NH2-terminated α-cristobalite SiO2(101) (4.9 NH2/nm²), band of the symmetric C-H stretch of CH3 bonded to C (3 modes per cell) at the reacting site after the step N-H* + Hf(NEtMe)4 → N-Hf(NEtMe)3* + HNEtMe, 1.6 nm² cell by r²SCAN+rVV10 (remark: such values missed their lab check in r2SCAN+rVV10; one of several forms of this termination; the product may have lower forms) => harmonic wavenumber of the band's lowest mode 3002 cm-1, harmonic wavenumber of the band's highest mode 3008 cm-1
t-phase ZrO2 (P42/nmc) with 6.25% Cd (cation-site basis) and 3.12% compensating O vacancies (O-site basis), stress-free, one quasi-random Zr30Cd2O62 cell by r2SCAN (remark: not checked against measurements) => shortest edge of the pseudocubic cell 5.109 Å, middle edge of the pseudocubic cell 5.113 Å, longest edge of the pseudocubic cell 5.202 Å
gaseous SiI3 by PBE0-D3(BJ) => Si-I distance (centre to ligand) 2.445 Å, intrinsic atomic orbital charge on the central Si 0.29 e, Bader charge on the central Si 1.45 e
reaction Sc(Cp)* → Sc(cyclo[CCHCHCHCH])* + H* on Sc/Si-terminated ScSi(010) (axes c < a < b) by optB88-vdW//rev-vdW-DF2 (remark: this method puts whole depositions too far uphill; the program warned about an electronic state) => reaction energy (each species adsorbed separately) -0.19 eV
isolated Y⁰–Ba⁰ atom pair, lowest electronic state found, relative to the separate atoms by scalar-relativistic Hartree-Fock (remark: not checked against measurements) => interaction energy (0.35 Å apart) 8386.2 eV, interaction energy (0.4 Å apart) 5755.7 eV, interaction energy (0.45 Å apart) 4135.5 eV, interaction energy (0.5 Å apart) 3076.0 eV, interaction energy (0.6 Å apart) 1781.8 eV, interaction energy (0.7 Å apart) 1049.4 eV
the second transition state in the aqueous cleavage of the Si-H bond of Si(GeH3)2(SiH3)-H (a cluster model of SiGe) by OH⁻, 3 further explicit waters, etchant at 1 mol/L, associative path; at this point: Si-H breaks by B3LYP-D4/C-PCM => Si-H distance (bond to the leaving group) 2.296 Å, magnitude of the imaginary frequency 158 cm-1
OH-terminated amorphous HfO2 (6.7 OH nm⁻²), H2 adsorbed on a full inhibitor layer of bis(dimethylamino)dimethylsilane (bound by SiMe2(NMe2)2 + H* → SiC4H12N* + C2H7N; 1.7 per nm²), 1.19 nm² cell by r²SCAN+rVV10 (remark: this method missed its lab check on layers' densities and losses; one patch of a glass that a learned potential made) => molecular adsorption energy (negative if bound) -0.05 eV
La on Si's site in a stack of amorphous SiO2 between Mo(110) electrodes with 1.8 more O per nm², 3.9 Å from the electrode's outer plane at interface 1, in the amorphous SiO2, at a site bonded to 4 O, 8.9×10¹³ per cm² by PBEsol (remark: one site in one model; the defect moves or rebonds away from this site; includes a wider rearrangement of the stack; only its sign was checked against measurements) => shift of the electron barrier (positive if the effective work function rises) 0.49 eV
intermetallic CuAl2 [I4/mcm], H interstitial, another low site, H next to 2 Al, 1.40 Å from the nearest ideal Al site by r2SCAN => vibrational energy ħω of H in the fixed host (lowest of three modes) 61 meV, vibrational energy ħω of H in the fixed host (middle of three modes) 64 meV, vibrational energy ħω of H in the fixed host (highest of three modes) 247 meV
H2S adsorbate on the clean (100) surface of nickel, coverage 1.04 per nm², intact by rev-vdW-DF2 (remark: the same calculation in r2SCAN+rVV10 missed its lab check; at best metastable, as a reacted form is lower in r2SCAN+rVV10) => adsorption energy (negative if bound) -1.11 eV
loss of hydrogen to the surface, cyclo[CH(SiH3)CHCHCHCH]* → cyclo[CH(SiH2)CHCHCHCH]* + H*, on Si-terminated C54-TiSi2(111) by RPBE//rev-vdW-DF2 => energy of the transition state relative to the gas-phase reactant 0.52 eV
gas-phase dissociative ionization e⁻ + CoMe(CO)2 → Co(CO)2 + CH3⁺ + 2 e⁻ by PBE0-D3(BJ)//ωB97X-D3(BJ) (remark: not checked against measurements; the double hybrid and the other functionals disagree) => thermochemical threshold energy at 0 K 11.92 eV
surface reaction CH2OH_ads → CH2_ads + OH_ads on CoSi2(111), Si termination by rev-vdW-DF2 => C-O distance in the transition state (breaking bond) 1.82 Å, magnitude of the transition state's imaginary frequency (rigid slab) 304 cm-1, net Bader charge on the adsorbate in the transition state -0.66 e, zero-point correction to the forward barrier -0.05 eV
Si dangling bond with two C back-bonds and one N back-bond near the nitridated SiO₂/4H-SiC(112̄0) interface, 0.6 Å into the 4H-SiC from interface 2, total charge 0, reaction: Si• + H2O → Si-OH + H by HSE06 + transition-state theory with a kT/h prefactor (remark: one path at one site in one model; the bonds that change differ from those named; an end point may not be fully relaxed; not checked against measurements) => log10 of the zero-point-corrected reverse rate per second (at 125 °C) 3.2, log10 of the zero-point-corrected reverse rate per second (at 400 °C) 7.4
ZrO2:Fe (Pca2₁, 6.25% cation-site substitution, 1.56% of O sites vacant for charge balance), stress-free, one quasi-random Zr30Fe2O63 cell by r2SCAN (remark: not checked against measurements) => Hill bulk modulus 197 GPa, Hill shear modulus 93 GPa
amorphous InGaZnO4 with a surface OH density of 6.9 nm⁻², O atom (bonded to C, and to Ga of the surface) of intact adsorbed HCOOH, coverage 0.86 per nm² by PBEsol ΔSCF on r²SCAN+rVV10 geometries (remark: not checked against measurements; one small patch, and a learned potential made the glass; the surface is metastable, as it has a lower form) => core-level O 1s binding-energy shift (relative to O bonded to C in gaseous HCOOH) -1.71 eV
non-crystalline Al2Y, melt-quenched by r²SCAN on PBEsol geometries (remark: a learned potential made the glass) => density of states at the Fermi level 0.52 states/(eV atom), energy above the Fd-3m crystal 0.258 eV/atom
polar orthorhombic (Pca21) ZrO2, (111) film at +3% biaxial strain, single domain, axis 1 the long one and 3 along the polarization as counted from fluorite by PBEsol (remark: not checked against measurements) => elastic constant C11 238 GPa, elastic constant C22 343 GPa, elastic constant C33 349 GPa, elastic constant C23 101 GPa, elastic constant C13 59 GPa, elastic constant C12 75 GPa
the gas-phase reaction YCp2H → YCp2 + H by CCSD(T)//PBE0-D3(BJ) (remark: not checked against measurements; the program warned about an electronic state) => bond dissociation enthalpy at 298 K 315.7 kJ/mol
hafnium zirconium oxide (HfZrO4) [Pc], W incorporated on the Hf sublattice, net spin 0 μB at charge +2 and 1 μB at charge +1 by r2SCAN (remark: the host also self-traps holes; such energies were too low in their lab check) => vertical emission energy if radiative (hole capture at charge +1) 1.58 eV, vertical photoionization energy (hole release from charge +2) 3.30 eV
gas-phase dissociative electron attachment e⁻ + TaCl2(NMe2) → TaCl(NMe2) + Cl⁻ by PBE0-D3(BJ)//ωB97X-D3(BJ) (remark: not checked against measurements; a ground state's spin is unsure) => thermochemical threshold energy at 0 K 1.33 eV
gas-phase dissociative ionization e⁻ + SeEt2 → SeEt + C2H5⁺ + 2 e⁻ by PBE0-D3(BJ)//ωB97X-D3(BJ) (remark: not checked against measurements) => thermochemical threshold energy at 0 K 10.70 eV
model native oxide of W: a-WO3, 4.1 OH nm⁻², reaction [C2H3O2]* + HfCl4 → Cl* + [C2H3O2]HfCl3 at a full inhibitor layer of acetic acid (bound by AcOH + OH* → C2H3O2* + H2O; 3.4 per nm²), less one molecule per cell,, 1.46 nm² cell by rev-vdW-DF2//r²SCAN+rVV10 (remark: not checked against measurements; a structure isn't fully relaxed; from a constrained structure, not a true saddle; one patch of a glass that a learned potential made) => activation barrier (from the adsorbed state) 1.30 eV
ζ-Nb2O5, Mo interstitial by G₀W₀@r²SCAN + r²SCAN relaxation energies (remark: a lower state may be missing; the guest may have taken a host atom's site; less sure for a partly filled d or f shell; an unsure finite-size correction; the host's gap is unsure; not converged with the cell's size; not checked against measurements) => transition level above valence band (+6/+5) 2.15 eV